Calculated properties

[HSE06 ΔSCF on r2SCAN+rVV10 geometries] hydroxylated monoclinic ZrO2(-111), with 4.5 bridging OH per nm², surface Zr atom (bonded to 6 O, and to O of the adsorbate; 1.7 Å below the adsorbate-free surface's top heavy atom) beside reacted CF3COOH (split into C2F3O2 (on Zr) and H (on O)), coverage 0.75 per nm² (remark: its lab check passed, but had no case like this; other products may be lower; less sure for a transition metal in a compound): XPS chemical shift of Zr 3d5/2 from the substrate component = 0.22 eV